GeO2 (amorphous), reaction Ge-O + HBr → Ge-Br + H-O of one molecule with one Ge-O bond, after reaction, site: 1.74 Å Ge–O bond selected for low product energy, Ge coordinated by 4 O, leaving O by 2 Ge, angle to the bond 136°; r2SCAN+rVV10 (remark: a learned potential made the glass; the attacked bond doesn't fully break); Bader effective charge of the Ge being attacked: 2.32 e; Bader effective charge of the departing O atom: -1.29 e; atoms-in-molecules (AIM) net charge of the molecule's bromine: -0.42 e; AIM charge on the hydrogen atom being transferred: 0.68 e
GeSe2 (amorphous), reaction Ge-Se + HF → Ge-F + H-Se of one molecule with one Ge-Se bond, prior to exposure to the molecule, single site chosen for low TS energy: bond length 2.56 Å, attacked Ge bound to 2 Se, leaving Se bound to 2 Ge at 111° to the bond; r2SCAN+rVV10 (remark: a learned potential made the glass); Bader effective charge of the Ge being attacked: 0.72 e; Bader effective charge of the departing Se atom: -0.56 e
amorphous GeSe, reaction Ge-Ge + CH3OH → Ge-OCH3 + H-Ge of one molecule with one Ge-Ge bond, at one 2.47 Å bond picked as typical, with the attacked Ge bonded to 2 Se and 2 Ge, and the leaving Ge to 2 Se and 2 Ge at angles of 91°, 102° and 151° to the bond, at the transition state; r2SCAN+rVV10 (remark: a learned potential made the glass); Bader effective charge of the Ge being attacked: 0.93 e; Bader effective charge of the departing Ge atom: 0.59 e; atoms-in-molecules (AIM) net charge of the molecule's oxygen: -1.14 e; AIM charge on the hydrogen atom being transferred: 0.14 e